{"compound": "Au1 Cr1 Pd3(110) surface", "space_group": "C2/c, monoclinic", "system": "8.6 Å film", "method": "r²SCAN", "remark": "not the ground state", "average nearest-neighbor distance ⟨d_NN⟩ [Å]": 2.667, "vertical distance between the film's topmost and bottommost nuclei [Å]": 7.683, "shortest interatomic distance d_min [Å]": 2.501}